Q: What does TM give for a lead-on-tantalum substitution in 2H-tantalum(IV) sulfide (1/8 substitution) (remark: doubtful: the cells may differ in a second way, such as a distortion that only some of them made, so their differences needn't come from the stated change)?
A: The electronic DOS in a window of about ±0.4 eV centered on the Fermi energy is 0.584 states/eV per atom.

Q: What does LAK give for a neutral vacancy on the lithium sublattice (next to 3 As, 1 Li and 2 Na) in Cs2NaLi3As2 (space group No. 6) (32-site supercell, all Δμ = 0 relative to the elemental phases) (remark: doubtful: it includes the strain energy of another functional's geometry)?
A: The formation enthalpy is 1.18 eV.